Relaxed structures from a DFT study of interstitial O near the interface of amorphous Al2O3 on amorphous In3GaZn2O8

They can include metastable forms and reference structures, such as a clean host or a free molecule. Learned potentials proposed many of the starting structures, and made any amorphous part.

A periodic cell (Al104Ga20In60O317Zn40, charge -2), relaxed in HSE06:
541
Lattice="11 11 0 -11 11 0 0 0 26.1985" pbc="T T T"
O -3.457 9.452 0.241
O 0.338 10.06 0.204
O 0.339 21.056 0.212
O 7.547 9.464 0.26
In -2.743 3.511 0.394
In -2.764 14.513 0.412
O -5.455 7.174 0.617
O 5.532 7.189 0.616
In 2.585 3.745 0.663
In 2.582 14.75 0.663
Zn -4.066 11.218 0.785
Zn 6.928 11.229 0.799
Zn -7.416 11.337 0.757
Zn 3.603 11.344 0.776
O -1.744 5.161 1.016
Ga -5.249 5.291 1.047
O -1.75 16.151 1.031
Ga -5.258 16.301 1.049
In 3.466 7.468 1.099
O 1.312 7.704 1.133
In -1.617 9.076 1.091
O -5.014 14.164 1.141
O 5.994 14.193 1.137
In 3.471 18.452 1.091
O 1.323 18.705 1.133
In -1.605 20.087 1.099
O 3.872 5.222 1.414
In 0.115 5.993 1.423
O 3.88 16.212 1.413
In 0.111 17 1.437
Zn 0.067 2.365 1.639
Zn 0.063 13.422 1.623
O -1.811 2.252 1.712
O -7.73 9.67 1.728
O 3.273 9.675 1.749
O -1.808 13.241 1.708
O -7.709 13.03 1.897
O 3.305 13.035 1.923
Zn -9.668 9.69 1.982
Zn 1.336 9.717 1.954
O 1.05 3.951 2.273
O 1.062 14.971 2.291
O -1.521 7.474 2.409
O -5.112 11.097 2.417
O 5.867 11.133 2.425
O -1.481 18.467 2.392
O -2.116 10.482 2.59
O 8.886 10.488 2.605
O -10.117 11.757 2.622
O 0.874 11.796 2.587
O -4.441 5.659 2.743
Zn -2.503 5.699 2.73
O -4.462 16.67 2.742
Zn -2.519 16.737 2.732
In -5.652 13.087 2.784
In 5.371 13.129 2.778
O -7.04 7.252 3.135
O 3.922 7.265 3.148
Zn 4.151 5.167 3.424
Zn 4.143 16.174 3.425
In -6.678 9.479 3.523
Ga -0.652 11.075 3.524
Ga -8.627 12.538 3.485
Ga 2.357 12.548 3.489
Zn -2.107 13.697 3.542
Zn -2.107 2.688 3.551
O 0.592 6.486 3.602
O 0.274 9.43 3.644
In 4.258 9.44 3.59
Ga 10.341 11.034 3.587
O 0.621 17.495 3.609
O 0.264 20.395 3.675
O -3.829 12.946 3.942
O -1.54 4.477 4.031
O 7.17 12.957 3.955
O -1.536 15.483 4.014
Ga -0.778 7.715 4.121
Ga -0.766 18.696 4.139
O -4.828 8.942 4.204
O 6.137 8.942 4.197
In -3.701 10.7 4.173
In 7.269 10.704 4.167
O -7.319 11.443 4.233
O -6.245 14.499 4.164
O 4.75 14.505 4.181
In 0.672 4.424 4.315
Zn 2.333 7.089 4.306
O 3.528 11.345 4.296
Zn 2.371 18.117 4.31
In 0.669 15.462 4.356
O -0.946 1.478 4.633
In -4.532 6.903 4.562
In 6.444 6.912 4.582
O -0.976 12.46 4.631
O 2.692 5.259 4.836
O 2.698 16.275 4.846
O 1.8 2.587 4.884
O 1.779 13.584 4.9
O -2.459 18.144 4.936
O -2.435 7.136 5.003
O -7.996 8.788 5.118
O 2.954 8.686 5.237
Zn 1.197 9.475 5.408
Zn 1.196 20.377 5.468
O -2.144 10.158 5.613
O 8.852 10.183 5.58
In -4.663 13.9 5.606
In 6.316 13.873 5.631
O -4.123 4.988 5.677
O -4.146 15.99 5.657
O -0.139 8.081 5.893
O -0.161 19.002 5.941
O -4.561 11.52 6.036
O 6.356 11.502 6.002
Zn -6.597 11.553 6.029
In -2.039 15.976 6.035
In -2.02 4.951 6.074
Zn 4.333 11.498 6.057
O -5.791 6.956 6.234
In 3.12 14.897 6.247
In 3.136 3.903 6.253
O 0.133 4.873 6.279
O 5.176 6.92 6.256
O 0.098 15.882 6.328
Zn 1.163 1.627 6.52
In -1.879 12.041 6.512
In 9.194 12.038 6.519
Zn 1.174 12.578 6.53
O -6.441 13.424 6.625
O 4.511 13.389 6.618
O -2.891 2.937 6.765
O -9.929 10.711 6.816
O -2.885 13.956 6.783
In -2.095 8.4 6.859
O 1.197 10.648 6.89
In -2.091 19.416 6.85
In -7.001 8.361 7.028
Zn 0.389 6.576 7.087
In 3.915 8.232 7.13
Zn -5.13 5.485 7.298
Zn -5.111 16.465 7.316
Zn 0.272 17.52 7.392
O -0.404 2.146 7.461
O -0.401 13.024 7.471
O -1.649 6.396 7.646
O 4.343 10.258 7.587
O -6.631 10.361 7.591
O -1.874 17.387 7.576
O 1.986 19.015 7.632
O 2.15 2.819 7.764
O 2.122 13.829 7.769
O 1.81 7.753 7.883
O -3.797 8.765 7.989
O 7.183 8.763 7.952
In 6.456 10.764 8.014
O 4.171 4.73 8.08
In -4.526 10.781 8.063
O 4.167 15.724 8.058
Ga 0.955 9.463 8.248
Ga 0.947 20.522 8.198
O 8.382 11.563 8.422
O -2.603 11.576 8.477
In -6.975 13.527 8.716
In 4.001 13.518 8.712
O -0.799 20.137 8.726
O -0.794 9.087 8.758
O -4.197 4.835 8.922
In -3.212 13.796 8.893
In 7.801 13.753 8.87
O -4.203 15.796 8.944
O -5.023 12.723 8.98
O 5.958 12.737 8.952
In 0.367 2.999 9.133
In 0.339 14.047 9.053
O -6.551 8.044 9.159
O 4.418 7.986 9.215
Zn -2.386 16.593 9.248
Zn -2.381 5.592 9.259
O 0.469 17.621 9.383
Zn 2.329 18.44 9.498
O -1.576 3.846 9.726
Zn 2.254 7.518 9.849
O -9.175 9.635 9.827
In 3.991 10.034 9.85
O -1.547 14.863 9.767
In -4.455 8.15 9.88
In 6.633 8.145 9.873
O 1.834 9.635 9.867
In -7.051 10.078 9.863
O 3.331 11.974 9.901
In 4.79 5.249 10.046
O -7.717 12.044 9.972
In 4.795 16.239 10.013
O -4.938 10.171 10.214
O 6.098 10.161 10.168
In 9.263 11.022 10.234
Ga -0.704 18.893 10.247
O -0.128 1.282 10.301
Ga -0.878 8.069 10.335
In -1.726 11.183 10.307
O -0.068 12.347 10.339
O 1.785 3.801 10.395
O -2.528 7.201 10.419
O 1.681 14.844 10.393
O -2.484 18.179 10.386
Zn 1.608 11.512 10.638
O 0.497 6.934 10.658
Zn -9.476 11.421 10.662
O -6.418 14.288 10.715
O 4.493 14.307 10.717
Zn 5.921 12.65 10.937
O 7.954 12.677 10.892
O 3.118 17.415 10.932
Zn -5.025 12.723 10.977
O -2.996 12.776 10.962
O 3.202 6.353 11.083
O 6.017 6.517 11.147
O -5.059 6.514 11.154
O -1.182 9.531 11.526
O -1.177 20.456 11.454
Ga -8.052 13.836 11.566
Ga 2.867 14.041 11.629
In 1.228 16.529 11.599
In -1.816 2.981 11.883
In 1.397 5.357 11.869
In -1.686 14.089 11.945
O 0.045 18.236 11.856
O -7.327 9.541 12.036
O 3.743 9.517 12.024
Zn -3.104 17.395 12.148
Zn -3.195 6.415 12.164
In -6.612 7.483 12.28
In 4.55 7.487 12.326
O -8.932 12.373 12.284
O 2.118 12.491 12.289
O -0.198 4.041 12.416
O -3.096 4.551 12.624
O -0.143 15.28 12.636
O -4.844 8.53 12.735
O 6.283 8.589 12.745
O -5.657 12.226 12.704
O 5.326 12.235 12.69
O -3.05 15.537 12.664
O 2.886 4.152 12.85
Zn -5.521 10.331 12.779
Zn 5.515 10.349 12.803
O 2.764 15.425 12.813
Ga -0.861 19.459 13.044
O -0.992 1.477 13.313
Ga -1.097 8.966 13.31
O -0.946 12.458 13.274
O -2.347 7.606 13.506
Ga 0.825 1.458 13.595
In 2.464 9.386 13.649
Ga 0.873 12.446 13.606
O -2.301 18.437 13.603
In -8.561 9.427 13.713
O 0.599 8.374 13.756
O 0.849 5.681 14.014
O 3.422 7.496 14.006
Al -0.081 4.225 14.145
O 3.404 18.54 14.058
O 0.644 19.397 14.148
Ga -5.091 13.022 14.229
Ga 5.855 13.033 14.232
O 5.608 14.884 14.235
Al -3.54 4.203 14.293
O -5.327 14.864 14.262
Al -3.493 15.2 14.333
Zn 3.796 15.585 14.34
Zn 3.844 4.462 14.391
Al 0.081 15.271 14.363
O 1.376 10.935 14.519
O -3.287 13.407 14.499
O 7.662 13.414 14.482
In -3.918 8.523 14.592
In 7.298 8.684 14.574
O -9.618 11.004 14.571
O 0.938 2.913 14.719
O -4.649 10.481 14.673
O 6.308 10.535 14.692
O 9.326 9.885 14.772
O -1.57 9.958 14.822
O 0.93 13.808 14.809
O 1.199 16.495 14.899
O -1.578 4.497 15.043
Al 0.714 7.082 14.975
In 9.095 12.007 15.166
In -1.829 12.101 15.217
O -1.503 15.469 15.167
Al 0.792 18.13 15.333
O -3.762 5.679 15.374
O -3.715 16.622 15.448
O 3.043 9.352 15.723
O -7.878 9.451 15.755
O 4.047 5.763 15.924
O -0.834 7.257 15.87
Al 3.658 7.619 15.854
Al -7.324 7.69 15.916
O 5.629 7.683 15.941
O 4 16.8 15.907
Al -2.065 5.959 15.956
O -5.385 7.685 15.951
O -5.749 12.576 15.952
O 5.196 12.599 15.957
Al -2.044 16.946 16.042
O -0.824 18.236 16.052
O 1.912 6.865 16.215
Al 1.809 10.505 16.241
O 3.007 3.525 16.279
Al -1.267 8.971 16.304
Al -9.174 10.554 16.275
Al -4.84 11.072 16.298
Al 6.101 11.097 16.323
O 2.953 14.531 16.306
Al -1.246 19.997 16.257
Al -5.281 5.853 16.408
Al 5.763 5.87 16.419
Al 1.186 2.647 16.469
O -0.647 2.07 16.644
O -2.956 8.491 16.617
O 8.064 8.523 16.643
Al 1.222 13.613 16.586
Al 2.245 16.221 16.572
O 2 18.107 16.576
Al 2.379 5.187 16.706
O -0.634 13.015 16.737
O -3.162 11.404 16.793
O 7.785 11.428 16.8
O 0.275 9.712 16.926
O 2.059 12.101 16.885
O -8.979 12.171 16.91
O 0.279 20.753 16.929
Al -6.468 13.873 16.97
Al 4.477 13.902 16.972
O 0.645 4.304 17.057
O 0.562 15.255 17.141
O 5.696 15.196 17.239
O -5.299 15.192 17.269
Al -1.26 3.567 17.382
O -5.494 9.877 17.405
O 5.461 9.861 17.403
Al -1.234 14.573 17.401
O -2.127 5.162 17.539
Al -4.501 8.281 17.503
Al 6.52 8.293 17.47
O -2.123 16.161 17.639
O -2.986 13.889 17.831
O 8.008 13.902 17.841
O 3.836 7.746 17.877
O -7.018 7.787 17.919
O -4.386 6.412 17.966
O -4.393 17.425 17.981
Al -3.764 4.477 18.112
Al -3.761 15.456 18.139
O 2.573 10.243 18.245
O -8.421 10.285 18.231
Al -3.091 12.235 18.344
Al 7.892 12.245 18.348
Al 4.069 9.396 18.356
Al -6.913 9.453 18.352
O 2.507 16.287 18.375
O 2.529 5.306 18.461
O -6.812 13.041 18.466
O 4.178 13.04 18.468
Al 0.817 9.621 18.669
Al 2.532 12.114 18.718
Al -8.478 12.161 18.728
Al 0.81 20.638 18.668
O 1.407 13.545 18.79
Al 2.664 17.974 18.799
O 1.412 2.589 18.866
Al 2.685 6.966 18.956
Al 1.085 15.377 19.042
Al 1.074 4.38 19.068
O -0.83 3.501 19.178
O 1.3 8 19.162
O 6.779 8.57 19.243
O -4.541 11.636 19.179
O 6.445 11.632 19.176
O -0.834 14.482 19.216
O 1.313 19.033 19.177
O -4.204 8.56 19.255
O -0.868 9.099 19.274
O -0.865 20.117 19.279
O 0.011 5.763 19.445
O -1.691 11.888 19.374
O 9.307 11.907 19.367
Al -0.135 12.856 19.541
O 0.029 16.768 19.463
Al -0.135 1.871 19.558
O -10.241 11.221 19.577
O 0.755 11.198 19.574
Al -3.815 6.829 19.692
Al -3.816 17.843 19.689
O -3.533 4.769 19.872
Al -1.596 5.052 19.944
Al -0.362 7.447 19.908
O -3.549 15.764 19.893
Al -1.591 16.06 19.916
Al -0.355 18.459 19.9
O -2.102 6.824 20.034
Al -5.939 12.58 19.977
Al 5.049 12.574 19.973
O -2.103 17.833 20.019
O -6.493 9.423 20.142
O 4.502 9.389 20.151
Al -4.645 10.025 20.291
Al 6.351 10.027 20.282
Al -1.535 10.364 20.265
Al 9.461 10.376 20.26
O -7.673 11.927 20.417
O 3.326 11.899 20.412
O 3.392 17.805 20.459
O 3.401 6.808 20.56
O 1.799 4.351 20.922
O -5.101 6.425 20.87
O 5.907 6.434 20.886
O 1.825 15.303 20.866
O -5.12 13.871 20.987
O 5.881 13.871 20.969
O -3.049 10.224 21.065
O 7.946 10.237 21.059
Al -6.23 7.799 21.235
O 0.408 1.918 21.3
Al 4.799 7.804 21.297
O 0.43 12.909 21.279
Al -4.88 15.675 21.324
Al 6.1 15.675 21.317
O -5.453 11.409 21.392
O 5.544 11.405 21.393
Al -7.229 10.528 21.476
Al 3.768 10.508 21.487
Al -10.076 11.204 21.468
Al 0.93 11.198 21.468
O -1.191 4.648 21.627
O 0.128 7.44 21.62
O 2.056 9.838 21.563
O -8.938 9.852 21.564
O -1.207 15.674 21.618
Al 2.908 16.528 21.562
O 0.095 18.471 21.625
Al 2.913 5.526 21.659
O -0.613 10.416 21.747
O 10.379 10.426 21.744
O -4.882 8.822 21.949
O 6.132 8.833 21.972
Al 1.344 3.119 22.092
Al 1.348 14.123 22.076
O 4.328 4.604 22.228
O 4.322 15.614 22.192
Al -4.516 12.712 22.31
Al 6.475 12.724 22.299
Al 1.669 8.169 22.395
Al 1.664 19.163 22.366
Al 0.082 5.766 22.517
Al 0.061 16.781 22.492
O -7.414 8.238 22.562
O 3.596 8.284 22.592
Al -3.491 9.591 22.645
Al 7.526 9.607 22.645
O -2.858 13.315 22.696
O 8.137 13.312 22.693
O 1.841 17.304 22.741
O -3.851 4.871 22.829
O 1.852 6.326 22.821
O -3.852 15.873 22.848
Al -2.205 4.119 22.98
O -8.27 13.428 23.015
O 2.732 13.446 23.016
Al -2.202 15.133 22.979
O 0.606 4.059 23.342
O -7.052 10.921 23.289
O 3.952 10.939 23.295
O 0.591 15.059 23.32
Al -0.596 10.002 23.436
O -10.018 11.422 23.44
O 0.996 11.428 23.443
Al -0.584 20.996 23.431
O -2.07 8.911 23.465
Al -6.884 14.41 23.52
Al 4.11 14.443 23.511
O -2.065 19.913 23.465
O -4.008 11.09 23.558
O 7.005 11.106 23.566
O -1.226 5.903 23.749
O -5.443 13.395 23.696
O 5.553 13.418 23.684
O -1.226 16.902 23.755
O 0.699 8.812 23.861
Al -8.384 11.864 23.872
Al 2.625 11.888 23.882
O 0.712 19.807 23.856
O -6.043 6.416 24.127
O 4.967 6.452 24.111
Al -4.488 5.761 24.239
Al -6.901 7.889 24.194
Al 4.105 7.92 24.22
Al 8.509 12.502 24.25
Al -5.619 10.796 24.33
Al 5.385 10.817 24.337
Al -2.464 12.537 24.26
Al -4.488 16.774 24.252
Al -1.797 7.392 24.407
Al -1.795 18.395 24.411
O -1.679 3.366 24.599
O -1.197 11.329 24.562
O 9.797 11.317 24.562
O -1.684 14.369 24.603
O -3.49 7.119 24.828
O -5.656 9.09 24.794
O 5.349 9.116 24.815
O -3.487 18.13 24.843
Al 0.056 3.816 24.975
Al 0.055 14.832 24.962
O -7.012 14.383 25.303
O 3.987 14.4 25.299
O 2.782 19.037 25.339
Al 0.502 0.585 25.353
O 2.78 8.063 25.352
Al 0.512 11.595 25.352
O -8.679 11.614 25.544
O -4.413 4.619 25.587
Al 0.975 8.41 25.623
O 2.331 11.625 25.558
O -3.56 12.787 25.644
O 7.438 12.792 25.644
Al -5.343 13.562 25.597
Al 5.664 13.594 25.586
O -4.423 15.639 25.608
Al 0.981 19.405 25.621
O -0.787 7.785 25.788
Al -4.497 8.209 25.808
Al 6.508 8.225 25.822
O -5.834 11.743 25.819
O 5.167 11.771 25.82
O -0.781 18.789 25.786
O 0.412 2.296 25.866
O 0.42 13.311 25.853
O 1.012 4.909 25.979
O 1.007 15.916 25.98
